Au5Cu, (010) film, about 8 Å thick ({11-20} on the underlying hexagonal axes) by optPBE-vdW -> mean density of states in a window of roughly ±0.2 eV centred on EF 0.326 states/eV per atom
Pt-Au compound PtAu₃ [P6̄m2, no. 187] by HISS -> mean density of states in a window of roughly ±0.2 eV centred on EF 0.290 states/eV per atom, average electron speed at the Fermi level 12.05 10⁵ m/s
Ru-Pt-Zn-Al compound RuPtZnAl [F4̄3m, no. 216], (110) surface, 17.0 Å slab by r2SCAN (remark: doubtful) -> mean density of states in a window of roughly ±0.2 eV centred on EF 0.450 states/eV per atom
Ba-Y-In compound BaY₄In₅ [P4/mmm, no. 123] by r2SCAN+SOC (remark: doubtful) -> mean density of states in a window of roughly ±0.2 eV centred on EF 0.520 states/eV per atom
(110)-oriented ordered Ta₀.₅Nb₀.₅W₀.₅Mo₀.₅ surface [P4mm, no. 99], 11.3 Å slab by LDA -> mean density of states in a window of roughly ±0.2 eV centred on EF 0.830 states/eV per atom
Hf-Mn-Rh compound Hf₄MnRh₃ [P4/mmm, no. 123], (110) surface, 4.5 Å slab by PBEsol -> mean density of states in a window of roughly ±0.2 eV centred on EF 0.792 states/eV per atom, spin polarization near the Fermi level -19.54 %, maximum local spin moment 2.216 μ_B
CaPd4Sn2 [I4/mcm], (101) surface, 14.5 Å film by r2SCAN -> mean density of states in a window of roughly ±0.2 eV centred on EF 0.375 states/eV per atom
Ti2NAs [R3m], (11-20) surface, 7.8 Å film by r2SCAN -> mean density of states in a window of roughly ±0.2 eV centred on EF 0.423 states/eV per atom
V-Ni-Ga compound VNiGa₂ [P4/mmm, no. 123], (110) surface, 5.7 Å slab by r2SCAN (remark: doubtful) -> mean density of states in a window of roughly ±0.2 eV centred on EF 0.504 states/eV per atom, spin polarization near the Fermi level 4.26 %, maximum local spin moment 2.203 μ_B
Ca-Au-Bi compound CaAuBi₂ [I4/mmm, no. 139], (100) surface, 4.7 Å slab by r2SCAN -> mean density of states in a window of roughly ±0.2 eV centred on EF 0.316 states/eV per atom
hafnium sulfide Hf₂S₃, film with its surfaces parallel to the (010) planes, ~11 Å thick, outermost S replaced by O by vdW-DF3-opt2 -> mean density of states in a window of roughly ±0.2 eV centred on EF 0.428 states/eV per atom
scandium cobalt silicide Sc₂CoSi₂ [P4/mbm, no. 127] by r2SCAN-L -> mean density of states in a window of roughly ±0.2 eV centred on EF 0.722 states/eV per atom
(100)-oriented Ca₄NSb₂ surface [I4/mmm, no. 139], 7.1 Å slab by HSE06 -> mean density of states in a window of roughly ±0.2 eV centred on EF 0.513 states/eV per atom
W-Ru-Zn compound WRu₂Zn [Fm3̄m, no. 225] by r2SCAN-L -> mean density of states in a window of roughly ±0.2 eV centred on EF 0.138 states/eV per atom
europium aluminum germanide EuAl₂Ge₂ [P3̄m1, no. 164], (112̄0) surface, 6.3 Å slab by r2SCAN -> mean density of states in a window of roughly ±0.2 eV centred on EF 0.589 states/eV per atom, spin polarization near the Fermi level 89.37 %, maximum local spin moment 6.913 μ_B
Pd3NiSe8 [C2/m], sheet, 2 layers by r2SCAN-L -> mean density of states in a window of roughly ±0.2 eV centred on EF 0.440 states/eV per atom
Hf2WTiC4 [R3m], (11-20) surface, 7.9 Å film by LDA -> mean density of states in a window of roughly ±0.2 eV centred on EF 0.327 states/eV per atom
Pt-Pd-Ni compound Pt₂PdNi₃ [P3m1, no. 156], (112̄0) surface, 6.7 Å slab by WC -> mean density of states in a window of roughly ±0.2 eV centred on EF 1.681 states/eV per atom, spin polarization near the Fermi level -59.64 %, maximum local spin moment 0.919 μ_B
Ag-Cu compound Ag₃Cu, film with its surfaces parallel to the (0001) planes, ~9 Å thick, outermost Ag replaced by Zn by r2SCAN -> mean density of states in a window of roughly ±0.2 eV centred on EF 0.369 states/eV per atom
Ca-Mg-In compound CaMgIn [P4/nmm, no. 129], (100) surface, 13.4 Å slab by PBEsol (remark: doubtful) -> mean density of states in a window of roughly ±0.2 eV centred on EF 0.519 states/eV per atom
Y-Sc-Rh compound Y₅Sc₄Rh₄ [I4/m, no. 87], (101) surface, 3.9 Å slab by HSE06 -> mean density of states in a window of roughly ±0.2 eV centred on EF 0.772 states/eV per atom
tantalum tungsten carbide Ta₃WC₃ [R3m, no. 160], (112̄0) surface, 6.1 Å slab by PBEsol -> mean density of states in a window of roughly ±0.2 eV centred on EF 0.676 states/eV per atom
Hf-Pt-Pd compound Hf₂Pt₃Pd, film with its surfaces parallel to the (110) planes, ~7 Å thick, outermost Pd replaced by Ni by HSE06 -> mean density of states in a window of roughly ±0.2 eV centred on EF 0.280 states/eV per atom
Ti3WRu2 [P4/mmm], (110) surface, 8.7 Å film by MS0 -> mean density of states in a window of roughly ±0.2 eV centred on EF 0.984 states/eV per atom
AsIn₅N₂Sb₂ [Cm, no. 8] by HSE06 -> mean density of states in a window of roughly ±0.2 eV centred on EF 0.102 states/eV per atom
(010)-oriented Co₃Ge₃PdSi surface [Cm, no. 8], 3.6 Å slab by r2SCAN -> mean density of states in a window of roughly ±0.2 eV centred on EF 0.548 states/eV per atom
Ru [R3̄m, no. 166] by r2SCAN+SOC -> mean density of states in a window of roughly ±0.2 eV centred on EF 0.835 states/eV per atom, average electron speed at the Fermi level 5.543 10⁵ m/s
Y-Ir-Zn compound Y₈IrZn₂ [C2/m, no. 12], (110) surface, 4.8 Å slab by r2SCAN -> mean density of states in a window of roughly ±0.2 eV centred on EF 1.064 states/eV per atom
zirconium nickel silicide ZrNiSi₂ [Cmcm, no. 63], (001) surface, 13.4 Å slab by HISS -> mean density of states in a window of roughly ±0.2 eV centred on EF 0.200 states/eV per atom
Fe2CoPd3 [P4/mmm] by r2SCAN -> mean density of states in a window of roughly ±0.2 eV centred on EF 0.835 states/eV per atom, spin polarization near the Fermi level -70.19 %, maximum local spin moment 3.263 μ_B
Li2CaAg2As2 [R-3m], (10-11) surface, 3.7 Å film by SCAN+rVV10 -> mean density of states in a window of roughly ±0.2 eV centred on EF 0.183 states/eV per atom
Ti-Ni-Ag compound TiNiAg [I4mm, no. 107] by TASK -> mean density of states in a window of roughly ±0.2 eV centred on EF 0.360 states/eV per atom, average electron speed at the Fermi level 4.483 10⁵ m/s